Calculated properties

monoclinic HfO2 (P21/c), Sr on Hf's site next to W on Hf's site, charge -1, spin 1/2, about C1 symmetry, nucleus: O with 1 W at 1.91 Å, 1 Hf at 2.07 Å and 1 Sr at 2.46 Å, 1.91 Å from the atom with the most spin | DD-PBE0 on HSE06 geometries | ¹⁷O isotropic hyperfine coupling constant: 0.48 MHz | anisotropic part b of the ¹⁷O hyperfine interaction (A∥ = a_iso + 2b): -10.8 MHz | Voronoi spin population of the atom: 0.068 electrons